Calculated properties

Crystal, Space group, Functional, Spin-wave bandwidth from exchange constants fitted to magnetic orderings [meV], θ_CW (fit to energies of magnetic configurations) [K]
Rb2CrBr2Cl2, Cmce, r2SCAN+rVV10 fit to orders, 122, 473